DFT results

Al2NP (P3m1), (11-20) surface, 3.4 Å film | vdW-DF-C09 (remark: doubtful: it includes the strain energy of another functional's geometry) | specific surface energy 0.82 J/m2
rhombohedral lithium osmate (11-20) (R-3c), 5.1 Å thick film | PBEsol | specific surface energy 1.39 J/m2
scheelite-type bismuth(III) arsenate (0 0 1), 5.9 Å thick film | SevenNet-0 (machine-learned potential) | specific surface energy 0.43 J/m2
β-Mg2P2O7 (C2/m), (110) surface, 15.0 Å film | PBE (remark: doubtful: it includes the strain energy of another functional's geometry) | specific surface energy 0.40 J/m2
trigonal barium zirconium sulfide (11-20) (P3m1), 4.5 Å thick film | PET-OMat-S (machine-learned potential) | specific surface energy 0.10 J/m2
orthorhombic titanium nickel germanide (TiNiGe2) (Pmn2_1), (1 0 0) face, 7.7 Å thick film | PBEsol | specific surface energy 1.30 J/m2
WC-type NbN (P-6m2), (11-20) surface, 5.9 Å film | r2SCAN+rVV10 (remark: doubtful: it includes the strain energy of another functional's geometry) | specific surface energy 3.48 J/m2
hexagonal ZrSiC2 (11-20) (P6_3mc), 8.2 Å thick film | PET-OMAD-S (machine-learned potential) (remark: doubtful: the cells may differ in a second way, such as a distortion that only some of them made, so their differences needn't come from the stated change) | specific surface energy 1.13 J/m2
hexagonal calcium magnesium silicide (11-20) (P-6m2), 11.4 Å thick film | PET-MAD-S 1.6 (machine-learned potential) | specific surface energy 1.06 J/m2
hexagonal palladium silicide (10-10) (P-62m), 17.0 Å thick film | MACE-MPA-0 (machine-learned potential) | specific surface energy 1.42 J/m2
ZrTiSi2 (Pmn21), (100) surface, 3.7 Å film | PBE (remark: doubtful: it includes the strain energy of another functional's geometry) | specific surface energy 1.90 J/m2
tetragonal ordered Hf0.5Ti0.5O2 (1 0 0) (I-4m2), 5.9 Å thick film | MACE-MPA-0 (machine-learned potential) | specific surface energy 0.76 J/m2
rhombohedral Ba2PCl (11-20) (R-3m), 4.6 Å thick film | LDA | specific surface energy 0.59 J/m2
CrSi (P213), (001) surface, 9.1 Å film | PBE (remark: doubtful: it includes the strain energy of another functional's geometry) | specific surface energy 2.21 J/m2
rhombohedral RbLuOS (11-20) (R3m), 5.5 Å thick film | MACE-MPA-0 (machine-learned potential) | specific surface energy 0.50 J/m2
tetragonal Ti-Au compound TiAu4 (1 1 0) (I4/m), 13.7 Å thick film | r2SCAN+rVV10 (remark: doubtful: it includes the strain energy of another functional's geometry) | specific surface energy 1.59 J/m2
fluorite-type platinum dialuminide (1 1 0) (Fm-3m), 8.3 Å thick film | PBEsol | specific surface energy 1.51 J/m2
orthorhombic rhodium cobalt arsenide (RhCoAs) (Pnma), (0 1 0) face, 7.6 Å thick film | PBE | specific surface energy 1.50 J/m2
orthorhombic vanadium niobium sulfide (VNbS4) (Cmmm), (0 1 0) face, 12.4 Å thick film | PET-OMat-S (machine-learned potential) | specific surface energy 0.17 J/m2
δ-Al3Ni2 (P-3m1), (0001) surface, 4.9 Å film | LDA (remark: doubtful: it includes the strain energy of another functional's geometry) | specific surface energy 1.87 J/m2
ε-Cu3Sn (1 0 0) (Pmmn), 6.4 Å thick film | LDA (VWN) (remark: doubtful: it includes the strain energy of another functional's geometry) | specific surface energy 1.29 J/m2
cubic Sc-Pt-Li compound Sc2PtLi (1 1 0) (Fm-3m), 7.0 Å thick film | MACE-MPA-0 (machine-learned potential) | specific surface energy 1.03 J/m2
orthorhombic Co-Ru compound CoRu (0 0 1) (Cmcm), 11.7 Å thick film | MACE-MPA-0 (machine-learned potential) | specific surface energy 2.56 J/m2
trigonal ordered Na1.5Li1.5Sb (11-20) (P3m1), 10.1 Å thick film | MACE-MPA-0 (machine-learned potential) | specific surface energy 0.33 J/m2
orthorhombic Ta-W compound TaW (1 0 0) (Cmmm), 9.6 Å thick film | EAM (force field) | specific surface energy 2.65 J/m2
orthorhombic Li-Sn compound Li7Sn2 (1 0 0) (Cmmm), 9.7 Å thick film | PBE | specific surface energy 0.62 J/m2
body-centered cubic lithium metal (1 1 0), 12.1 Å thick film | PBE | specific surface energy 0.47 J/m2
trigonal HfMoCN (11-20) (P3m1), 7.4 Å thick film | MACE-MPA-0 (machine-learned potential) | specific surface energy 2.07 J/m2
rhombohedral Ge2SiC (11-20) (R3m), 5.3 Å thick film | LDA | specific surface energy 0.90 J/m2
wurtzite gallium(III) nitride (11-20) (P6_3mc), 4.8 Å thick film | PBEsol | specific surface energy 1.96 J/m2
rhombohedral PbSnSSe (11-20) (R3m), 8.4 Å thick film | WC | specific surface energy 0.39 J/m2
rhombohedral ordered Ge0.5Si2.5C (11-20) (R3m), 8.2 Å thick film | PET-OMat-S (machine-learned potential) | specific surface energy 0.69 J/m2